Calculated properties

intermetallic IrCoAl2 [P4/mmm], +2% uniaxial strain along [110] / LDA / net magnetic moment 0.0 μB/atom
Mn5GeSi2 [Amm2] / PBE / net magnetic moment 1.5 μB/atom
MnAl2Te4 [Fmm2], -1.6% biaxial strain in the (001) plane / PBE / net magnetic moment 0.0 μB/atom
MnC2O6 [P2_1/c], +2.4% biaxial strain in the (001) plane / r²SCAN+D3(BJ) / net magnetic moment 0.3 μB/atom
cadmium nickel tantalum oxide Cd2NiTa2O8 [C2/c] / r2SCAN / net magnetic moment 0.2 μB/atom
CrGe2Se3 [Immm] / r2SCAN / net magnetic moment 0.7 μB/atom
intermetallic Nb2Co3Ag [R-3m] / PBE (remark: doubtful) / net magnetic moment 0.8 μB/atom
intermetallic TiMn2 [P6_3/mmc] / PBE (remark: doubtful) / net magnetic moment 0.0 μB/atom
manganese rhenium oxide Mn3ReO6 [P-1] / r2SCAN / net magnetic moment 0.4 μB/atom
gadolinium cerium oxide Gd3CeO4 [Amm2], at 10 GPa / HSEsol / net magnetic moment 3.2 μB/atom
intermetallic TiAu2 [I4/mmm] / LAK / net magnetic moment 0.2 μB/atom
titanium vanadium oxide TiVO4 [Pmn2_1] / LDA / net magnetic moment 0.2 μB/atom